Calculations on CaCu4Al8 (I4/mmm, tetragonal) with r2SCAN yield a magnetic moment per atom of 0.00 μ_B/atom. With r2SCAN, from the Fermi surface, we obtain for CrAl7 (Fm-3m, cubic) a direction-averaged plasma frequency of 6.49 eV.